DFT results

hexagonal intermetallic FeIn (P6/mmm, No. 191) | hybrid DFT (HSE06) | heat of formation: 0.05 eV per atom
In4Al3P6As (Cm) | DFT (r2SCAN) | heat of formation: -0.52 eV per atom
orthorhombic ordered Sn₀.₃₇₅Ge₀.₆₂₅ (Pmm2, No. 25) | DFT-PBEsol | heat of formation: 0.05 eV per atom
monoclinic HgSr₂O₂Br₂ (C2/m, No. 12) | WC | heat of formation: -2.20 eV per atom
trigonal TiHf₂SiC₄ (P3m1, No. 156) | DFT (r2SCAN) | heat of formation: -0.32 eV per atom
tetragonal Pb₂HfSiO₈ (I4̄m2, No. 119) | DFT-PBEsol | heat of formation: -1.86 eV per atom
MgZr2C (R-3m) | PET-OMAD-S (machine-learned potential) | heat of formation: -0.54 eV per atom
orthorhombic tungsten titanium silicide (WTiSi₂) (Imm2, No. 44) | r2SCAN+D3(BJ)-ATM+SOC | heat of formation: -0.29 eV per atom
Sc2GeS (R-3m) | DFT-PBEsol | heat of formation: -1.43 eV per atom
monoclinic Sn₅Ge₄Pb₃ (Cm, No. 8) | DFT (r2SCAN) | heat of formation: 0.16 eV per atom
LaCuS2 (P-421m) | hybrid DFT (HSE06) | heat of formation: -1.58 eV per atom
trigonal GaAl₂AsBi₂ (P3m1, No. 156) | PET-OMat-S (machine-learned potential) | heat of formation: -0.02 eV per atom
cubic indium bismuth phosphide (In₈Bi₇P) (F4̄3m, No. 216) | DFT (LDA) (remark: doubtful: it includes the strain energy of another functional's geometry) | heat of formation: 0.02 eV per atom
orthorhombic Zn₃Ag₃Pd₂CoSc₃ (Imm2, No. 44) | hybrid DFT (HSE06) | heat of formation: -0.47 eV per atom
hexagonal scandium thallium selenide (ScTlSe₂) (P6₃/mmc, No. 194) | DFT-PBEsol | heat of formation: -1.24 eV per atom
hexagonal scandium zirconium tin carbide (ScZrSnC) (P6̄m2, No. 187) | hybrid DFT (HSE06) | heat of formation: -0.88 eV per atom
triclinic BeMgGe₂As₃P (P1, No. 1) | DFT-PBEsol | heat of formation: -0.18 eV per atom
monoclinic AlAgSeTe (Cc, No. 9) | hybrid DFT (HSE06) | heat of formation: -0.62 eV per atom
rhombohedral strontium thallium indium chloride (Sr₂TlInCl₆) (R3, No. 146) | DFT (LDA) (remark: doubtful: it includes the strain energy of another functional's geometry) | heat of formation: -1.94 eV per atom
tetragonal intermetallic Zr₂Cd (I4/mmm, No. 139) | PET-OMAD-S (machine-learned potential) | heat of formation: -0.15 eV per atom
monoclinic ordered Sn₀.₅Si₀.₁₂₅Ge₀.₃₇₅ (Cm, No. 8) | BEEF-vdW (remark: doubtful: it includes the strain energy of another functional's geometry) | heat of formation: 0.09 eV per atom
hexagonal palladium aluminum germanide (PdAl₆Ge₂) (P6̄2m, No. 189) | DFT (r2SCAN) | heat of formation: -0.13 eV per atom
rhombohedral hafnium zirconium carbide (Hf₂ZrC₂) (R3̄m, No. 166) | PET-OMAD-S (machine-learned potential) | heat of formation: -0.83 eV per atom
cubic intermetallic Zr₆PtZn (Pm3̄, No. 200) | DFT (LDA) | heat of formation: -0.38 eV per atom